{"compound": "reaction cyclo[CH2CHCHCHCHCH]* → C6H6* + H* on Mo/N-terminated β-Mo2N(001)", "method": "harmonic transition-state theory on optB88-vdW//rev-vdW-DF2", "remark": "the same calculation in rev-vdW-DF2 missed its lab check on barriers", "decadic logarithm of the forward rate coefficient in s⁻¹ at 200 °C": 11.1, "decadic logarithm of the forward rate coefficient in s⁻¹ at 300 °C": 11.5, "decadic logarithm of the forward rate coefficient in s⁻¹ at 400 °C": 11.7, "log10 of the reverse rate coefficient in s⁻¹ per surface site at 300 °C, for unit coverages of the reacting species": 4.2}
{"compound": "the reaction SiH2OC(CH3)(CHC(CH3)(O))* → acac* + SiH2* on Ir(211)", "system": "acac: acetylacetonate", "method": "harmonic transition-state theory on rev-vdW-DF2", "remark": "this method missed its lab check on barriers; a pose with a barely broken bond is lower; the saddle has no imaginary mode on a rigid slab; the barrier may be too low, as DFT didn't follow the whole path", "decadic logarithm of the forward rate coefficient in s⁻¹ at 200 °C": 5.9, "decadic logarithm of the forward rate coefficient in s⁻¹ at 300 °C": 7.1, "decadic logarithm of the forward rate coefficient in s⁻¹ at 400 °C": 8.0}
{"compound": "WF* → W* + F* on W(110)", "method": "harmonic transition-state theory on RPBE//rev-vdW-DF2", "decadic logarithm of the forward rate coefficient in s⁻¹ at 200 °C": 0.5, "decadic logarithm of the forward rate coefficient in s⁻¹ at 300 °C": 2.6, "decadic logarithm of the forward rate coefficient in s⁻¹ at 400 °C": 4.1, "log10 of the reverse rate coefficient in s⁻¹ per surface site at 300 °C, for unit coverages of the reacting species": 10.4}
{"compound": "cleavage of cyclo[CH(SiCl₃)CHCHCHCH]* into C5H5* and SiCl₃* on the Si-terminated (021) facet of C49-phase TiSi₂ (cell edges a < c < b)", "method": "harmonic transition-state theory on optB88-vdW//rev-vdW-DF2", "remark": "the same calculation in rev-vdW-DF2 missed its lab check on barriers; a much lower path may exist; DFT didn't follow the whole path", "decadic logarithm of the forward rate coefficient in s⁻¹ at 200 °C": -1.0, "decadic logarithm of the forward rate coefficient in s⁻¹ at 300 °C": 1.6, "decadic logarithm of the forward rate coefficient in s⁻¹ at 400 °C": 3.4, "log10 of the reverse rate coefficient in s⁻¹ per surface site at 300 °C, for unit coverages of the reacting species": -1.5, "reactive sticking coefficient at 300 °C (log10)": -7.1}
{"compound": "cyclo[C(CHCH₂)CHCH(O)CHCHCH]* + * → cyclo[C(CCH₂)CHCH(O)CHCHCH]* + H* over Mo(111)", "method": "harmonic transition-state theory on optB88-vdW//rev-vdW-DF2", "remark": "the same calculation in rev-vdW-DF2 missed its lab check on barriers", "decadic logarithm of the forward rate coefficient in s⁻¹ at 200 °C": 5.4, "decadic logarithm of the forward rate coefficient in s⁻¹ at 300 °C": 6.7, "decadic logarithm of the forward rate coefficient in s⁻¹ at 400 °C": 7.7, "log10 of the reverse rate coefficient in s⁻¹ per surface site at 300 °C, for unit coverages of the reacting species": 6.8}
{"compound": "ring cleavage of surface-bound cyclo[C(O)CCCHCHCHCHCH] to give the open-chain species CCCHCHCHCHCHCO* on Cu(111)", "method": "harmonic transition-state theory on optB88-vdW//rev-vdW-DF2", "remark": "the same calculation in rev-vdW-DF2 missed its lab check on barriers; a lower path, on which other bonds change too, may exist", "decadic logarithm of the forward rate coefficient in s⁻¹ at 200 °C": -2.8, "decadic logarithm of the forward rate coefficient in s⁻¹ at 300 °C": 0.0, "decadic logarithm of the forward rate coefficient in s⁻¹ at 400 °C": 1.9, "log10 of the reverse rate constant in s⁻¹ at 300 °C": 1.4}
{"compound": "reaction Ru(PhEt)(chd)* → Ru(cyclo[C(CHCH3)CHCHCHCHCH])(chd)* + H* on Ru(0001) precovered with 5.0 H per nm²", "system": "1.59 nm² cell, PhEt: ethylbenzene, chd: 1,3-cyclohexadiene", "method": "harmonic transition-state theory on r2SCAN+rVV10//rev-vdW-DF2", "remark": "the same calculation in rev-vdW-DF2 missed its lab check on clean surfaces' barriers; the search may have missed a lower arrangement of the layer; may be too fast, as any rise to the separated fragments isn't counted", "decadic logarithm of the forward rate coefficient in s⁻¹ at 200 °C": 10.9, "decadic logarithm of the forward rate coefficient in s⁻¹ at 300 °C": 11.3, "decadic logarithm of the forward rate coefficient in s⁻¹ at 400 °C": 11.6}
{"compound": "the reaction SiH* → H* + Si* on Si-terminated MnP-type RhSi(011) (axes b < a < c)", "method": "harmonic transition-state theory on rev-vdW-DF2", "remark": "this method missed its lab check on barriers", "decadic logarithm of the forward rate coefficient in s⁻¹ at 200 °C": 9.7, "decadic logarithm of the forward rate coefficient in s⁻¹ at 300 °C": 10.3, "decadic logarithm of the forward rate coefficient in s⁻¹ at 400 °C": 10.7, "log10 of the reverse rate coefficient in s⁻¹ per surface site at 300 °C, for unit coverages of the reacting species": 8.4}